According to LAK, TaNb3Co8Al4 in Pm-3m has a magnetic moment per atom of 0.50 Bohr magnetons per atom. According to DFT (LDA), the (110) facet of Nb2CrMn in No. 225 (6.5-Å-thick slab) has a magnetic moment per atom of 0.53 Bohr magnetons per atom. At the LDA+SOC level, a (0001) thin film of elemental iron (~8 Å thick) shows a magnetic moment per atom of 0.31 Bohr magnetons per atom. At the DFT-PBEsol level, a (001) film of RaCrS2 (about 9 Å thick (on the ordered crystal's own axes), with Se for the outermost S) shows a magnetic moment per atom of 0.99 Bohr magnetons per atom. At the r2SCAN+rVV10 level, the (10-11) facet of Co2PtNi2 in No. 166 (4.4-Å-thick slab) shows a magnetic moment per atom of 1.23 Bohr magnetons per atom. According to rev-vdW-DF2, the (101) facet of Fe4Al3 in No. 139 (8.7-Å-thick slab) has a magnetic moment per atom of 1.26 Bohr magnetons per atom. At the WC level, BaSrCrNbO6 in No. 216 (remark: not the ground state) shows a magnetic moment per atom of 0.30 Bohr magnetons per atom. According to vdW-DF-C09, the (11-20) facet of CoPdNi2 in No. 187 (3.8-Å-thick slab) has a magnetic moment per atom of 0.92 Bohr magnetons per atom. According to optPBE-vdW, the (110) surface of MnGe4Se5 in I4 (12.3 Å film) has a magnetic moment per atom of 0.50 Bohr magnetons per atom. At the DFT-r2SCAN level, the (010) facet of MnFe2Ni3 in No. 38 (5.2-Å-thick slab) shows a magnetic moment per atom of 2.05 Bohr magnetons per atom. According to DFT-HSE06, the (110) surface of Mn2IrAl in F-43m (6.2 Å film) has a magnetic moment per atom of 2.12 Bohr magnetons per atom. According to DFT-PBEsol, the (010) facet of CrIr5 in No. 65 (5.7-Å-thick slab) has a magnetic moment per atom of 0.11 Bohr magnetons per atom. At the DFT-PBEsol level, the (110) facet of CoPt4Ni in No. 123 (7.7-Å-thick slab) shows a magnetic moment per atom of 0.61 Bohr magnetons per atom. According to HISS, the (0001) surface of NpBr3 in P63/m (6.5 Å film) has a magnetic moment per atom of 1.00 Bohr magnetons per atom. At the DFT-r2SCAN level, InMnGaF6 in No. 149 shows a magnetic moment per atom of 0.56 Bohr magnetons per atom. According to DFT-PBEsol, the (010) facet of Mn3Ru2CoAs3 in No. 38 (22.0-Å-thick slab) has a magnetic moment per atom of 1.26 Bohr magnetons per atom. At the DFT-PBEsol level, KRb2TiCl6 in R-3 shows a magnetic moment per atom of 0.10 Bohr magnetons per atom. At the DFT-r2SCAN level, the (10-10) surface of MgNi3 in P63/mmc (8.9 Å film) shows a magnetic moment per atom of 0.37 Bohr magnetons per atom. According to DFT (LDA), CeAgPb in No. 186 has a magnetic moment per atom of 0.32 Bohr magnetons per atom. According to DFT-r2SCAN, V2CoNi2Si4 in P3m1 has a magnetic moment per atom of 0.17 Bohr magnetons per atom. According to DFT (LDA), the (101) facet of SrMnSb2 in No. 129 (8.1-Å-thick slab) (remark: not the ground state) has a magnetic moment per atom of 0.57 Bohr magnetons per atom. According to DFT-HSE06, the (001) facet of cubic V4GaSe8 (10.0-Å-thick slab) has a magnetic moment per atom of 0.54 Bohr magnetons per atom. According to DFT-PBEsol, the (001) facet of Pt6Ni5P in No. 71 (17.2-Å-thick slab) has a magnetic moment per atom of 0.34 Bohr magnetons per atom. At the DFT (LDA) level, the (10-10) facet of MnNi3Ga2 in No. 164 (10.5-Å-thick slab) shows a magnetic moment per atom of 0.66 Bohr magnetons per atom.